Calculated properties

crystal  case  method  remark  result
hydroxylated α-Al2O3(0001), with 15.3 bridging OH per nm²  N atom (in a molecule with no bond to the surface; bonded to 2 C and Si; accepting an H bond from O; one of 2 alike) of intact adsorbed SiMe2(NMe2)2, coverage 0.73 per nm²  PBEsol ΔSCF on r2SCAN+rVV10 geometries  not checked against measurements  N 1s binding energy shift relative to N bonded to 2 C and one Si in gas-phase SiMe2(NMe2)2 -0.47 eV
baddeleyite-type HfO<sub>2</sub>  sulfur-tin pair (SO–SnHf), q = -2, 3-fold coordinated O site, host O–Hf bond lengths 2.04–2.14 Å  r²SCAN  -  Bader charge of one O atom 2.3 Å from the defect center -1.30 e; Bader charge of one O atom 2.4 Å from the defect center -1.32 e; Bader charge of one O atom 2.5 Å from the defect center -1.33 e; Bader charge of one Hf atom 2.7 Å from the defect center 2.52 e; Bader charge of one O atom 2.7 Å from the defect center -1.29 e; Bader charge of one Hf atom 2.8 Å from the defect center 2.53 e
tetragonal SrTiO<sub>3</sub>  technetium-on-titanium substitution (TcTi), charge +2, spin 1/2, about C1 symmetry, nucleus: O with 1 Tc at 1.88 Å, 1 Ti at 2.10 Å and 2 Sr at 2.75 to 2.76 Å, 1.88 Å from the atom with the most spin  HSE06  some of the distortion may be the host's own; the sign means little, as η is near 1  oxygen-17 quadrupole coupling constant (QCC) -2.83 MHz; EFG asymmetry parameter η 0.97
the aqueous cleavage of the Si-O bond of Si(OH)2F-OSi(OH)3 (a cluster model of SiO2) by H3PO4  no further explicit waters, etchant at 1 mol/L, associative path  ωB97M-V/SMD//B3LYP-D4  this method missed its lab check  ΔG(separated reactants → reactant complex) at 25 °C 1.6 kJ mol⁻¹; G<sub>rel</sub> of the 1st TS (forming Si–O bond, 25 °C, zero at separated reactants) 27.2 kJ mol⁻¹; Gibbs free energy of the first intermediate (adduct) relative to the separated reactants at 25 °C 20.7 kJ mol⁻¹; ΔG‡(TS2, H transfer) measured from the separated reactants at 25 °C 61.0 kJ mol⁻¹; second-intermediate free energy referenced to the free reactants (adduct, 25 °C) 51.4 kJ mol⁻¹; Gibbs free energy of TS3 (Si-O bond cleavage) relative to the separated reactants at 25 °C 53.6 kJ mol⁻¹
(NH<sub>2</sub> + H)/Si(100)-(2×1) (one pair per dimer, all NH<sub>2</sub> on one side of the row)  O atom (bonded to 2 Si of the surface; O-surface Si 1.65 to 1.67 Å) of reacted RuO4 (split into ORu (on Si) and 3 × O (on Si)), θ = 0.85 nm⁻²  r2SCAN on r2SCAN+rVV10 geometries  other products may be lower  ground-state q<sub>Bader</sub>(O) -1.64 e; atoms-in-molecules (AIM) charge on O with the core vacancy present and its charge counted -0.98 e; adsorbate Bader electron gain in the core-hole state (overstates charge transfer) 0.39
the reaction Rh(MeCp)(chd)* + O* → Rh(MeCp)* + cyclo[CH(O)CH2CH2CHCHCH]* on Rh(111) precovered with 7.6 O per nm²  1.57 nm² cell, chd: 1,3-cyclohexadiene  harmonic transition-state theory on optB88-vdW//rev-vdW-DF2  the same calculation in rev-vdW-DF2 missed its lab check on clean surfaces' barriers; includes a transfer of charge that depends on the cell, and is probably overstated; the layer has a lower arrangement that the search missed; the layer rearranges into a higher form than its reference, and a lower one may exist; the search may have missed a lower arrangement of the layer; the path may rise further; only an estimate, as no saddle converged; may be too fast, as any rise to the separated fragments isn't counted  log10 of the forward rate constant in s⁻¹ at 200 °C, per site at unit coverages -1.3; log10 of the forward rate constant in s⁻¹ at 300 °C, per site at unit coverages 1.1; log10 of the forward rate constant in s⁻¹ at 400 °C, per site at unit coverages 2.8
surface reaction CCHCHCHCC* + O* ⟶ CCCHCHCC* + OH* on the Ir(100) slab  -  harmonic transition-state theory on r2SCAN+rVV10//rev-vdW-DF2  the same calculation in rev-vdW-DF2 missed its lab check on barriers  log10 of the forward rate constant in s⁻¹ at 200 °C, per site at unit coverages -3.9; log10 of the forward rate constant in s⁻¹ at 300 °C, per site at unit coverages -0.8; log10 of the forward rate constant in s⁻¹ at 400 °C, per site at unit coverages 1.4; log10 k<sub>b</sub> (s⁻¹ per site, unit coverages) at 300 °C -5.1
Br-for-OH exchanged AlN(10-10) at 6.5 per nm², with one OH on each top Al and one H on each top N before the exchange  A = 0.93 nm² per surface cell  r2SCAN+rVV10  from a provisional projection; the starting surface has a lower form  mean ICOHP for Br-Al pairs where the added Br binds to 1 Al -6.70 eV; mean BO(Br–Al) by ICOBI, added Br bonded to 1 Al 0.88
gaseous iPr-fmd  name: the neutral radical of the N,N'-diisopropylformamidinato ligand  binary-encounter-Bethe (BEB) theory on G0W0 levels//ωB97X-D3(BJ)  not checked against measurements  electron energy at the ionization cross section maximum 75 eV
gas-phase ligand exchange MoH2(EtCp)2 + SiH3N(CH3)2 → MoH(N(CH3)2)(EtCp)2 + SiH4  -  ωB97M-V//ωB97X-D3(BJ)  -  Eckart transmission coefficient for the highest-energy transition state at 100 °C 1; Eckart transmission coefficient for the highest-energy transition state at 200 °C 1; Eckart transmission coefficient for the highest-energy transition state at 300 °C 1; Eckart transmission coefficient for the highest-energy transition state at 400 °C 1
amorphous oxide with a metal composition of In:Ga:Zn = 1:1:2  Zn atom (with a share of the trapped electrons; neighbours O at 1.91, 1.95 and 2.02 Å; nearest metal In at 2.60 Å; 2.06 Å from the defect) at an O vacancy with one H 3.1 Å away (charge -1; as H on metal; the missing O was bonded to 2 Ga and 1 Zn; the metals nearest to the vacant site are In at 1.8 Å, Zn at 2.1 Å, Ga at 2.7 Å, In at 3.0 Å and Ga at 3.1 Å)  HSE06 on r2SCAN geometries  such values missed their lab check; a learned potential made the glass; it may ionize in a larger cell; metals trap two of the electrons, and in HSE06 such forms are almost never as stable as charge +1  QCC C_Q for Zn-67 23.6 MHz; EFG asymmetry parameter η 0.38
the gas-phase protolysis GeH3I + HI → GeH2I2 + H2  -  transition-state theory with Eckart tunneling on ωB97M-V//ωB97X-D3(BJ)  this method missed its lab check on rates  common logarithm of the limiting high-pressure reaction probability per collision at 100 °C -25.0; common logarithm of the limiting high-pressure reaction probability per collision at 200 °C -20.5; common logarithm of the limiting high-pressure reaction probability per collision at 300 °C -17.4; common logarithm of the limiting high-pressure reaction probability per collision at 400 °C -15.3